At the r2SCAN level, Co16Si15As (P1) shows an E_f of -0.43 eV/atom.

According to r2SCAN, calcium mercury oxide (CaHg2O2) (Cmc21) has a ΔE vs. competing phases of 28 meV atom⁻¹.

At the r²SCAN+U level, magnesium nickel tin oxide (Mg11Ni24SnO36) (Cmmm) shows a V/N of 9.4 A^3/atom.

At the r2SCAN level, PrPt5 intermetallic (P6/mmm) shows a modulus of elasticity in shear of 78 GPa and a Young's modulus E of 208 GPa.

According to HSE06 with spin-orbit coupling, CaAgBi2 intermetallic (P4/nmm) has a calculated VBM–CBM gap of 0.00 eV.

At the r2SCAN level, the (01-18) face of tantalum vanadium carbide (TaV2C2) (R-3m) shows a WF of 3.75 eV.

According to r²SCAN+rVV10, CsRbHf4Zr4N10 (Pmma) (remark: with most of the surface rearranged) has a degree of elongation of the equilibrium particle shape of 1.08, a flatness of the Wulff construction of 5.32, a proportion of the equilibrium particle surface occupied by the dominant facet type of 74 %, a weighted surface energy of the Wulff shape of 0.66 J m⁻², a formation energy ΔEf for a 5 nm crystallite of -1.559 eV/atom and a sphericity of the equilibrium crystal shape of 0.59.

According to r2SCAN, B6HfIn4O18Ru (P-1) has a bulk modulus B of 179 GPa.